Computed values

Q: What does r²SCAN+rVV10//rev-vdW-DF2 give for the reaction CH2CO* → CH2* + CO* on Mo(110) (remark: the same calculation in rev-vdW-DF2 missed its lab check)?
A: The activation energy from the adsorbed reactant is 0.71 eV and the transition-state energy relative to the gas-phase reactant is -2.36 eV.

Q: What does HISS give for interstitial F in amorphous In-Zn-O with an In/Zn atomic ratio of 1/2 (at a site where it rests at charge -1 as a fluoride ion, with F bonded to Zn at 2.19 Å, In at 2.29 Å, Zn at 2.37 Å, In at 2.50 Å, In at 2.56 Å, Fermi level at the conduction band minimum, against ½F2) (remark: a learned potential made the glass; not checked against measurements; one site in one model)?
A: The energy required to form the defect in charge state -1 is -3.39 eV.

Task: estimate the RPBE//r²SCAN+rVV10 result for the reaction In(HCOO)2* + HCOOH(g) → In(HCOO)3* + H* (on O) at a top In atom (originally bonded to 5 O) on bare bixbyite In2O3(111) (1.78 nm² cell) (remark: not checked against measurements; a state may be metastable; the last uptake includes an O atom's return to its site).
Answer: energy change on ligand uptake -0.29 eV

Q: What does DFT-HSE06 give for interstitial As in ScAl7N8 [Cm] (an ordered alloy) (remark: a lower state may be missing; the host's gap may be too narrow; this method missed its lab check)?
A: The (3+/+) thermodynamic transition level above the valence band edge is 2.10 eV, the (3+/+) thermodynamic transition level below the conduction band edge is 3.27 eV, the (+/0) thermodynamic transition level above the valence band edge is 2.22 eV, the (+/0) thermodynamic transition level below the conduction band edge is 3.15 eV, the (0/-) thermodynamic transition level above the valence band edge is 3.54 eV and the (0/-) thermodynamic transition level below the conduction band edge is 1.84 eV.

Task: estimate the PBEsol on HSE06 geometries result for O at an interstitial site adjacent to C replacing Si in beta-Si3N4 (charge -1, spin 1/2, about C1 symmetry, nucleus: O with 1 C at 1.22 Å, part of the defect, 4.3 Å from the atom with the most spin) (remark: this charge is never the stable one).
Answer: ¹⁷O isotropic hyperfine coupling constant 0.10 MHz, b(¹⁷O) in A∥ = a + 2b -0.09 MHz, ¹⁷O nuclear quadrupole coupling e²Qq/h 8.42 MHz and integrated spin magnetization in the atom's Voronoi volume 0.000 electrons

Task: estimate the DFT (LDA) result for layered hexagonal (held flat) GaN with Mg on 8.33% of the cation sites and Ti on 8.33% of the cation sites (stress-free, one quasi-random Ga40Mg4Ti4N48 cell) (remark: not checked against measurements).
Answer: a-axis length 3.315 angstrom and c-axis lattice parameter 4.571 angstrom

Q: What does r²SCAN+rVV10 give for the reaction Si-O + HF → Si-F + H-O of one molecule with one Si-O bond in organosilicate glass (SiCOH) with CH3/Si = 1 (Si22C22O33H66 model) (for a single Si–O bond of 1.63 Å chosen as representative, the attacked Si having 3 O and 1 C nearest neighbours and the leaving O having 2 Si subtending 148°, molecule adjacent prior to reaction) (remark: the glass is a bond-switching model)?
A: The internuclear distance r between the attacked silicon and the leaving oxygen is 1.63 angstrom, the interatomic distance from the attacked Si center to the F of the reacting molecule is 2.95 angstrom, the separation between the incoming molecule's F and the transferred H is 0.96 angstrom and the O(leaving)–H(transferred) distance is 3.19 angstrom.

Task: estimate the ωB97X-D3(BJ) result for the reactant complex of the gas-phase oxidative addition Rh(C2H4)Cp + SiH2Cl2 → RhH(SiHCl2)(C2H4)Cp (singlet spin state).
Answer: length of the Si–H bond that is cleaved in the reaction 1.47 angstrom, Mayer bond index of the Si-H bond that the reaction cleaves 0.93, distance between the Rh and Si atoms that become bonded in the reaction 2.75 angstrom, rhodium-silicon bond order from Mayer analysis for the bond that the reaction forms 0.30, distance between the Rh and H atoms that become bonded in the reaction 3.09 angstrom and rhodium-hydrogen bond order from Mayer analysis for the bond that the reaction forms 0.00

Q: What does r²SCAN+rVV10 give for the band of the antisymmetric C-H stretch of CH3 bonded to N (the highest in wavenumber of 3 such; one mode per cell) at the reacting site after the step O-H* + Hf(NEtMe)4 → O-Hf(NEtMe)3* + HNEtMe on OH/H-terminated Ge(100)-(2×1) (one of each per dimer, all OH on the same side of the dimer row) (cell area 1.3 nm²) (remark: the product may have lower forms)?
A: The average bond length for the stretching mode is 1.092 angstrom and the Cartesian IFC between the bonded atoms in the bond direction is 29.9 eV/Å².

Task: estimate the DFT-r2SCAN result for an O atom (bonded to 1 In, 1 Ga and 1 Zn; 3.87 Å from the defect) at interstitial H (charge -1; as H on metal; nearest metals In at 1.8 Å, Zn at 2.0 Å, In at 2.8 Å, Ga at 2.9 Å and Zn at 3.2 Å) in amorphous multicomponent oxide with In, Ga and Zn cations in a mole ratio of 1:3:2 (remark: not checked against measurements; a learned potential made the glass; usually not the lowest form at this charge; without the cell's charged background, about 0.2 eV higher per unit of positive charge; with the core hole its sign may differ).
Answer: O 1s BE shift (initial state only) vs. mean O BE of the defect-free film -0.04 eV and defect-induced initial-state shift in the O 1s binding energy of the same atom 0.02 eV

Task: estimate the DFT-HSE06 result for Au on Si's site next to interstitial F in diamond cubic Si [Fd-3m] (net spin 1 μB at charge +1 and 2 μB at charge 0) (remark: it has rearranged away from the named sites; the spin is unsure; such values missed their lab check).
Answer: reorganization energy in charge state +1, from the optimized geometry of charge state 0 0.10 eV, Huang–Rhys factor in charge state +1, starting from the geometry of charge state 0 7.8, effective phonon frequency ħΩ for charge state +1 in the +1/0 configuration coordinate diagram 13 meV, reorganization energy in charge state 0, from the optimized geometry of charge state +1 0.10 eV, Huang–Rhys factor in charge state 0, starting from the geometry of charge state +1 7.7 and effective phonon frequency ħΩ for charge state 0 in the +1/0 configuration coordinate diagram 13 meV

Q: What does DFT-PBEsol give for the band of the O-H stretch of hydrogen-bonded OH bonded to Si (2 modes per cell) at the reacting site before the step Hf-O-H* + ZrCl4 → Hf-O-ZrCl3* + HCl (earlier: HfCl4 binds at O-H and loses Cl as HCl, then H2O replaces the grafted group's Cl with OH, releasing HCl (three times)) on α-cristobalite SiO2(101) slab bearing 4.9 single silanols (≡Si-OH) per square nanometer of surface (cell area 1.6 nm²) (remark: not checked against measurements; rough, from few k-points)?
A: The integrated IR absorption intensity per cell, summed over both in-plane polarisations is 3500 km/mol.

Q: What does scalar-relativistic r²SCAN give for an isolated pair of neutral Sn and Pb atoms (lowest electronic state found, positive if the Pb end is positive)?
A: The net electric dipole at a pair distance of 1.5 Å is 0.24 D, the net electric dipole at a pair distance of 1.6 Å is 0.24 D, the net electric dipole at a pair distance of 1.8 Å is 0.22 D, the net electric dipole at a pair distance of 2 Å is 0.21 D, the net electric dipole at a pair distance of 2.2 Å is 0.27 D and the net electric dipole at a pair distance of 2.4 Å is 0.36 D.

Q: What does DFT-r2SCAN give for Zn on Os's site at the I2 stacking fault on (0001) in Os [P63/mmc] (remark: this method missed its lab check; the reference site may not be converged)?
A: The Δγ per 1% of sites (dilute random solution estimate) is -31.8 mJ/m².

Task: estimate the PBEsol ΔSCF on r²SCAN+rVV10 geometries result for a surface Hf atom (bonded to 6 O, and to S of the adsorbate; 1.3 Å below the adsorbate-free surface's top heavy atom) beside reacted EtSH (split into C2H5S (on Hf) and H (on O)) on clean monoclinic HfO2(-111) surface (adsorbate coverage of 0.76 per nm²) (remark: its lab check passed, but had no case like this; other products may be lower; less sure for a transition metal in a compound).
Answer: XPS chemical shift of Hf 4f7/2 from the substrate component -0.17 eV

Task: estimate the r²SCAN with semicore states result for an O atom (bonded to 1 Ga and 3 Zn at 1.84 to 2.11 Å) in amorphous multicomponent oxide with In, Ga and Zn cations in a mole ratio of 2:1:3 (non-defective cell, melt-quench realization 2) (remark: such values missed their lab check; a learned potential made the glass).
Answer: ¹⁷O quadrupolar coupling constant C_Q -2.61 MHz

Task: estimate the DFT-r2SCAN result for a Zn atom (bonded to 4 O; 3.75 Å from the defect) at interstitial H (charge +1; as a hydroxyl; nearest metals Ga at 2.4 Å, Zn at 2.6 Å, In at 2.6 Å, Ga at 3.1 Å and Ga at 3.5 Å) in amorphous multicomponent oxide with In, Ga and Zn cations in a mole ratio of 1:1:4 (remark: not checked against measurements; a learned potential made the glass; without the cell's charged background, about 0.2 eV higher per unit of positive charge; with the core hole its sign may differ).
Answer: Zn 1s BE shift (initial state only) vs. mean Zn BE of the defect-free film -0.37 eV and defect-induced initial-state shift in the Zn 1s binding energy of the same atom 0.05 eV

Q: What does r²SCAN+rVV10 give for a free-standing (101) film of 8 cation layers cut from polar orthorhombic (Pca21) ZrO2 (polar axis c, 1×2 cell, with 1 × (OH⁻ added on the positive face and H⁺ added on the negative face) per 74 Å² cell) (remark: not checked against measurements)?
A: The eff. coordination no., cation layer 1 from the positive-polarization side is 5.2, the eff. coordination no., cation layer 2 from the positive-polarization side is 6.5, the eff. coordination no., cation layer 3 from the positive-polarization side is 6.7, the eff. coordination no., cation layer 4 from the positive-polarization side is 6.6, the eff. coordination no., cation layer 5 from the positive-polarization side is 6.7 and the eff. coordination no., cation layer 6 from the positive-polarization side is 6.7.

Task: estimate the r²SCAN+rVV10 result for the reaction [C4H7O]* + Mo(PhEt)2 → [C4H7O]Mo(PhEt)* + PhEt (Mo(PhEt)2 = bis(ethylbenzene)molybdenum) at a full inhibitor layer of butanal (bound by butanal → C4H7O* + ½ H2; 4.0 per nm²), less one molecule per cell, on clean W(110) surface (1.48 nm² supercell) (remark: not checked against measurements; from a constrained structure, not a true saddle; the true top may be higher).
Answer: transition-state energy relative to the separated reactants 0.43 eV and activation energy from the adsorbed state 1.55 eV

Q: What does harmonic transition-state theory on RPBE//rev-vdW-DF2 give for *CHCHCHCHCCHC → *CCHCHCHCCHC + *H over Ni(111)?
A: The log10(k_f/s⁻¹) at 200 °C is 8.5, the log10(k_f/s⁻¹) at 300 °C is 9.4, the log10(k_f/s⁻¹) at 400 °C is 10.0 and the log₁₀(k_−1/s⁻¹), reverse step, per site with θ = 1 for each reacting adsorbate, T = 300 °C is 8.0.

Q: What does HSE06 (relaxed in HSE06) + transition-state theory with r²SCAN prefactors give for an O vacancy occupied by a single H atom in amorphous In-Ga-Zn-O (In:Ga:Zn = 4:2:3) (mean of the values at the individual sites) (remark: a learned potential made the glass; not checked against measurements; in r2SCAN it would probably ionise first at some sites)?
A: The log₁₀ Γ (Γ in s⁻¹), minimum-barrier H hop between metal sites, charge +1, T = 100 °C is -10.7, the log₁₀ Γ (Γ in s⁻¹), minimum-barrier H hop between metal sites, charge +1, T = 250 °C is -3.9 and the log₁₀ Γ (Γ in s⁻¹), minimum-barrier H hop between metal sites, charge +1, T = 400 °C is -0.1.

Task: estimate the r²SCAN ΔSCF on r²SCAN+rVV10 geometries result for a C atom (in C6H16HfN2; bonded to 2 H, N and C; one of 2 alike) of the adsorbed product of the step O-H* + O-Hf(NEtMe)3* → (O)2Hf(NEtMe)2* + HNEtMe (earlier: Hf(NEtMe)4 binds at O-H and loses NEtMe as HNEtMe) on hexagonal La2O3(0001) hydroxylated to 10.0 OH groups/nm² (adsorbate coverage of 0.83 per nm²) (remark: its lab check passed, but had no case like this; one of several forms of this termination; the surface is metastable, as it has a lower form; the product may have lower forms; a little less sure, as it converged slowly).
Answer: C 1s binding energy (referenced to the vacuum level of the adsorbate-free surface, calibrated to one measured line) 289.17 eV

Q: What does BEEF-vdW on rescaled rev-vdW-DF2 geometries give for the Al-terminated Al3Ti(110) surface with one Al atom at 5.4 Å depth replaced by As (remark: the same calculation in rev-vdW-DF2 missed its lab check on pure metals)?
A: The substitution energy of As for Al (As referenced to gas-phase AsH3 minus 3/2 H2, Al to solid Al) is -0.80 eV.

Q: What does CCSD(T)//ωB97X-D3(BJ) give for gaseous MoCpH2 (name: (cyclopentadienyl)dihydridomolybdenum) (remark: not checked against measurements)?
A: The VIE is 7.81 eV, the adiabatic ionization potential with rearrangement of the cation is 6.69 eV, the vertical electron affinity is 0.85 eV, the adiabatic electron affinity is 1.16 eV and the vertical detachment energy (VDE) of the anion is 1.31 eV.

Task: estimate the RPBE-D3//r²SCAN+rVV10 result for HF adsorbate on a clean GaP(110) substrate (0.80 intact molecules per nm²) (remark: the same calculation in r2SCAN+rVV10 missed its lab check).
Answer: E_ad (negative values indicate attraction to the surface) -0.47 eV

Task: estimate the HSE06 on r²SCAN+rVV10 geometries result for HfO2:Ca (Pca2₁, 3.12% cation-site substitution, 1.56% of O sites vacant for charge balance) (epitaxial constraint: polar phase (001), biaxial strain -3%, orientation of lowest energy for this phase, 1 SQS, Hf31CaO63) (remark: not checked against measurements).
Answer: offset of the highest occupied level from that of the polar Pca2_1 film, aligned at the anions -0.10 eV and conduction band minimum relative to that of the polar Pca21 film (aligned at the anions) -0.09 eV

Q: What does a collision-limit estimate on PBE0-D3(BJ) give for the gas-phase reaction Y(triaz)3 → Y(triaz)2 + triaz (triaz: 1,3-diisopropyltriazenido) (remark: not checked against measurements; the functionals disagree widely)?
A: The upper bound on log10(k∞/s⁻¹) at 200 °C is -28.1, the upper bound on log10(k∞/s⁻¹) at 300 °C is -19.0 and the upper bound on log10(k∞/s⁻¹) at 400 °C is -12.6.

Q: What does DFT-r2SCAN give for Mg at an Ta site in a-TaC (avg. over sites) (remark: a learned potential made the glass)?
A: The Bader charge of Mg is 1.67 e, the QTAIM atomic volume of Mg is 5.2 Å^3, the local moment on the Mg atom is 0.0 μB and the minimum interatomic distance to Mg is 2.25 angstrom.

Q: What does LDA on r²SCAN+rVV10 geometries give for wurtzite Ga0.67Sc0.33N(0001) sandwiched between short-circuited Mo-terminated MoN(0001) electrodes (8 cation planes thick, ordered alloy with zigzag chains of the rarer cation, NiAs-type MoN strained to fit the film, single domain) (remark: the same calculation in HSE06 missed its lab check; an interface reacted)?
A: The Φ_n (P pointing away from the interface) is 0.94 eV, the Schottky barrier for electrons Φ_Bn (P toward the contact) is 0.93 eV, the p-type Schottky barrier with polarisation pointing away from the interface is 2.11 eV and the hole SBH at the interface on the head side of the polarization vector is 2.12 eV.

Q: What does r²SCAN+rVV10 give for rutile TiO2 ((110) film strained 25% of the way to the lattice of MoO2, space group Imma) (remark: not checked against measurements)?
A: The elastic strain energy relative to the stress-free state is 12.0 meV per formula unit, the mean of the two in-plane principal stresses (tension taken as positive) is -0.9 GPa, the in-plane lattice-mismatch strain via basal parameter a (negative if compressive) is 1.44 % and the imposed in-plane lattice strain via the c-axis length (+ = tensile) is -1.44 %.

Q: What does DFT-r2SCAN give for a Zn-on-Ga antisite defect adjacent to Si replacing Ga in InGaZnO4 [P2/m] (Ga and Zn ordered in rows, charge 0, atom: Zn with 5 O at 1.98 to 2.22 Å, part of the defect)?
A: The QTAIM atomic charge of Zn in the ground state is 1.34 e and the defect-induced change in the Bader charge on zinc is 0.01 e.

Task: estimate the optB88-vdW//rev-vdW-DF2 result for the step in which adsorbed AlH(CH3)2Cl and adsorbed RuCl3 react to give adsorbed Ru(CH3)Cl3 and adsorbed AlH(CH3)Cl on Al-terminated RuAl(100) (remark: the same calculation in rev-vdW-DF2 missed its lab check; a bond is so stretched that an adsorbate may be little more than its pieces; the barrier may be too low, as DFT didn't follow the whole path; a lower minimum lies just before the saddle).
Answer: energy barrier measured from the isolated adsorbed reactants 0.46 eV